{"compound": "wolframite-type InVO4", "space_group": "P2/c", "system": "Te substituting for V, 1 in 4", "method": "DFT (PBEsol)", "M_tot per cell [μB]": 1, "largest on-site spin moment [μB]": 0.285}
{"compound": "SiTe2", "system": "Al substituting for Si in a sheet, 1 in 8", "method": "HSE06 hybrid DFT", "remark": "doubtful: it includes the strain energy of another functional's geometry", "substitution energy E_sub [eV]": -0.2}
{"compound": "Ti5Fe4Ga", "space_group": "P4/mmm", "system": "(101) surface, 8.6 Å film", "method": "DFT (PBEsol)", "work function Φ [eV]": 4.0}
{"compound": "Sr3MnN3", "space_group": "P63/m", "system": "(0001) surface, 7.8 Å film", "method": "HSE06 hybrid DFT", "largest on-site spin moment [μB]": 1.771}
{"compound": "CsSnS₃ (110)", "space_group": "P1̄, No. 2", "system": "10.8 Å thin film", "method": "HSE06 hybrid DFT", "theoretical energy gap [eV]": 3.1, "lab value": "bulk CsSnS3 (triclinic, P-1): band gap 2.44 eV"}
{"compound": "Pt4InP", "space_group": "P4/mmm", "system": "neutral P-on-In antisite, 24-atom cell, from the pure elements", "method": "vdW-DF-C09", "remark": "doubtful: it includes the strain energy of another functional's geometry", "E_f [eV]": 1.0}
{"compound": "TiMnRuAl", "space_group": "F4̄3m, No. 216", "method": "DFT (PBEsol)", "net magnetization [μ_B/atom]": 0.5}
{"compound": "NiPdPt₂Bi₄", "space_group": "P2/m, No. 10", "method": "WC", "theoretical energy gap [eV]": 0.0}
{"compound": "Ti6CuAl", "space_group": "P-6m2", "system": "neutral Ti vacancy (site 1 of 2), 24-atom cell, from the pure elements", "method": "DFT-LDA", "remark": "doubtful: it includes the strain energy of another functional's geometry", "E_f [eV]": 2.4}
{"compound": "K₃ZrTa₂O₉", "space_group": "P3̄m1, No. 164", "method": "DFT (PBEsol)", "electronic density of states near the Fermi level (within about 0.4 eV) [states/eV per atom]": 0.400}
{"compound": "CuGa₂AsSe₂ (010)", "space_group": "Cmc2₁, No. 36", "system": "10.3 Å thin film", "method": "vdW-DF", "ionization energy [eV]": 4.9}
{"compound": "LaRh6Se8", "space_group": "R-3", "system": "N substituting for Se (3-fold site), 1 in 16", "method": "optB88-vdW", "remark": "doubtful: it includes the strain energy of another functional's geometry", "substitution energy E_sub [eV]": 1.1}